Simulation summary

We ran r2SCAN+D3(BJ) on Cd_Al in AlBNP in R3m (1 in 13) and found that its a-axis lattice constant is 3.161 Å, its c is 15.98 Å, its average bond length at the dopant site (3 nearest neighbors) is 2.198 Å and its atomic volume change ΔΩ/Ω0 is 1.418 %. When Zr5C4 in R-3m is calculated with DFT-r2SCAN, the a-axis lattice constant is 3.347 Å, the c is 40.50 Å, the calculated density is 6.391 g/cm3, the average distance from each atom to its closest neighbor is 2.292 Å and the shortest interatomic distance is 2.251 Å. When Pb₅SSe₂Te₂ in Fmm2 is calculated with DFT-r2SCAN, the a-axis lattice constant is 6.289 Å, the b lattice parameter is 6.305 Å and the c is 31.88 Å. When Pb_As in Fe₂SrPAs in I4mm (1 in 5) is calculated with DFT-r2SCAN, the a-axis lattice constant is 3.876 Å, the c is 11.68 Å, the average bond length at the dopant site (4 nearest neighbors) is 2.544 Å and the atomic volume change ΔΩ/Ω0 is 2.443 %. We ran DFT-r2SCAN on Cd_In in In₂ZnPt₉ in P4/mmm (1 in 4) and found that its a-axis lattice constant is 3.980 Å, its c is 11.88 Å, its average bond length at the dopant site (12 nearest neighbors) is 2.837 Å and its atomic volume change ΔΩ/Ω0 is -0.130 %. When Ti2Sn3S6Se4 in C2/m is calculated with rVV10, the a-axis lattice constant is 13.66 Å, the b lattice parameter is 3.669 Å, the c is 14.32 Å, the calculated density is 4.454 g/cm3, the average distance from each atom to its closest neighbor is 2.539 Å and the conventional-cell β is 93.94 deg. When In_Zn (next to 4 Ag and 8 Zn) in Zn₅Ag₄ in I4/mmm (1 in 15) is calculated with DFT-r2SCAN, the a-axis lattice constant is 8.566 Å, the c is 3.872 Å, the average bond length at the dopant site (12 nearest neighbors) is 2.837 Å and the atomic volume change ΔΩ/Ω0 is 2.264 %. When Rb substituting for Ba (site 1 of 2) in BaAlGe in P63/mmc (1 in 16) is calculated with DFT-r2SCAN, the a-axis lattice constant is 4.348 Å, the c is 20.93 Å, the average bond length at the dopant site (12 nearest neighbors) is 3.687 Å and the atomic volume change ΔΩ/Ω0 is 0.368 %.